* tetragonal PbTiO₃(001) film (space group P4mm) between two short-circuited MoO₂-terminated SrMoO₃(001) electrodes, tFE = 17 cation layers, PbO-terminated, cubic perovskite SrMoO₃ strained to the FE lattice, sharp interfaces, single domain: RPBE on r²SCAN+rVV10 geometries (remark: the same calculation in HSE06 missed its lab check; sensitive to the k-mesh; carriers spilled into the film in r2SCAN+rVV10, so barriers and fields reflect a pinned band edge, not the interface) electron barrier (interface that the polarization points away from) 0.27 eV, electron barrier (interface that the polarization points toward) -0.59 eV, hole barrier (interface that the polarization points away from) 1.46 eV, hole barrier (interface that the polarization points toward) 2.31 eV
* amorphous InGaZnO4 of low density (5.53 g/cm³), In atom (with a share of the trapped electrons; neighbours O at 2.14, 2.16 and 2.18 Å; nearest metal Zn at 2.54 Å; 2.04 Å from the defect) at an O vacancy holding one H (charge -1; as H on metal; the missing O was bonded to 2 In, 1 Ga and 1 Zn; nearest metals Zn at 1.6 Å, In at 2.0 Å, In at 2.7 Å, Ga at 3.3 Å and Zn at 3.4 Å): LAK on r²SCAN geometries (remark: such values missed their lab check, which had only other elements; a learned potential made the glass; metals trap two of the electrons, and in HSE06 such forms are almost never as stable as charge +1; includes a lasting rearrangement of the glass) quadrupole coupling C_Q of ¹¹⁵In -483 MHz, field-gradient asymmetry η 0.15
* erbium-doped GaN, rocksalt phase, doping level 33.3% of cation sites, fully relaxed, single Ga₃₂Er₁₆N₄₈ SQS: r²SCAN+rVV10 (remark: the same calculation in HSE06 missed its lab check; 4f levels left out) calculated band gap (counting any defect levels) 1.9 eV
* amorphous indium gallium zinc oxide with an atomic ratio of In:Ga:Zn = 10:1:1, hydroxyl's O at an O vacancy holding two H (charge +2): LAK ΔSCF on r²SCAN geometries (remark: a learned potential made the glass; without the cell's charged background, about 0.2 eV higher per unit of positive charge) core-level O 1s binding-energy shift (relative to its element's mean in the defect-free film, mean over 4 sites) 1.59 eV, core-level O 1s binding-energy shift (relative to its element's mean in the defect-free film, lowest of 4 sites) 1.26 eV, core-level O 1s binding-energy shift (relative to its element's mean in the defect-free film, highest of 4 sites) 1.86 eV
* Cu (#225), Zr_Cu + H_i defect complex, cell with 108 lattice sites, defect–defect distance 3.13 Å, 3 bridging host atoms, H 6-fold coordinated to Cu: RPBE on rescaled r²SCAN geometries (remark: not checked against measurements) binding energy (positive if they attract) -0.100 eV
* interstitial H in amorphous In-Zn-O with an In/Zn atomic ratio of 2/1, 168-atom supercell, sample 2: HISS + transition-state theory with r²SCAN prefactors (remark: a learned potential made the glass; the activation energy is too high, to judge by measurements) activation energy of the defect's diffusivity (charge +1, 100 to 400 °C) 1.45 eV, log10 of the diffusivity's Arrhenius prefactor in cm²/s (charge +1, 100 to 400 °C) -0.4
* *SiH₂F₂ → *SiH₂F + *F on Mo₃Si(110) (Si-terminated): RPBE//rev-vdW-DF2 activation barrier from the adsorbed reactant 0.73 eV, energy of the transition state relative to the gas-phase reactant -0.14 eV
* amorphous indium gallium zinc oxide with an atomic ratio of In:Ga:Zn = 5:1:6, O atom (bonded to 2 In and 1 Zn; 2.68 Å from the defect) at interstitial H (charge -1; as a hydroxyl; nearest metals In at 2.6 Å, Zn at 2.6 Å, In at 2.7 Å, Zn at 2.7 Å and In at 2.8 Å): r2SCAN meta-GGA (remark: not checked against measurements; a learned potential made the glass; the structure isn't a minimum in HSE06; it may ionize in a larger cell; metals trap two of the electrons, and in HSE06 such forms are almost never as stable as charge +1; without the cell's charged background, about 0.2 eV higher per unit of positive charge; with the core hole its sign may differ) initial-state O 1s binding-energy shift (relative to its element's mean in the defect-free film) -0.16 eV, initial-state O 1s binding-energy shift (relative to the same atom without the defect) 0.04 eV